Computed values

| Compound | Case | Functional | Remark | Solution energy (taking up rock-salt SrO and giving off monoclinic ZrO2) [eV per Sr] |
|---|---|---|---|---|
| vacuum-separated ZrO2 (111) slab containing 6 cation planes and constructed from the non-centrosymmetric orthorhombic structure (space group Pca2_1) | polarization along c, 1 OH⁻ added on the face P points toward and 1 H⁺ on the face it points away from, 1 Sr replacing Zr with 1 O vacancy per 46 Å² cell, dopants in the first cation layer of the face P points away from | r2SCAN+rVV10 | not checked against measurements; includes a lasting rearrangement of the host | -1.302 |